Simulation summary

With DFT-LDA, we obtain for AlInS$_3$ monolayer, α-In$_2$Se$_3$ structure, sulfur-aluminum-sulfur-indium-sulfur from the bottom (top-tetrahedral reversed form strained to the lattice of the bottom-tetrahedral polar form) (remark: not checked against measurements) a ΔE relative to the polar phase of 109.20 meV per 5-atom cell and a ΔV (vacuum above minus vacuum below) of 1.714 V.